Calculated properties

Compound & Symmetry & Theory & Remark & Result \\
\hline
HfTi$_2$N & No. 65 & r2SCAN & - & elastic constant (C11) 309 GPa; elastic constant (C12) 95.0 GPa; elastic constant (C13) 75.7 GPa; elastic constant (C22) 299 GPa; elastic constant (C23) 54.4 GPa; elastic constant (C33) 359 GPa \\
CaCo$_6$As$_4$ & No. 187 & r2SCAN & - & elastic constant (C11) 260 GPa; elastic constant (C12) 81.5 GPa; elastic constant (C13) 79.9 GPa; elastic constant (C33) 209 GPa; elastic constant (C44) 82.1 GPa \\
Ti$_7$Ga$_3$ & No. 12 & r2SCAN & - & elastic constant (C46) 2.8 GPa \\
ZnScInTe$_3$ & No. 63 & r²SCAN+rVV10 & - & elastic constant (C11) 73.9 GPa; elastic constant (C12) 23.6 GPa; elastic constant (C13) 12.1 GPa; elastic constant (C22) 40.8 GPa; elastic constant (C23) 11.4 GPa; elastic constant (C33) 72.3 GPa \\
Mg$_8$Rh$_2$In & No. 12 & r2SCAN & - & elastic constant (C46) 3.6 GPa \\
C$_{14}$H$_{11}$NO & No. 4 & r²SCAN+rVV10 & - & elastic constant (C11) 11.1 GPa; elastic constant (C12) 7.0 GPa; elastic constant (C13) 10.5 GPa; elastic constant (C22) 41.9 GPa; elastic constant (C23) 8.0 GPa; elastic constant (C33) 19.6 GPa \\
Sc$_2$C & No. 63 & r2SCAN & elastically unstable & elastic constant (C44) 77.6 GPa; elastic constant (C55) 56.3 GPa; elastic constant (C66) -38.4 GPa \\
Ba2Ir2Ga2B & C2/m & r2SCAN & - & elastic constant (C11) 99.3 GPa; elastic constant (C12) 22.9 GPa; elastic constant (C13) 27.8 GPa; elastic constant (C22) 117 GPa; elastic constant (C23) 35.6 GPa; elastic constant (C33) 54.8 GPa \\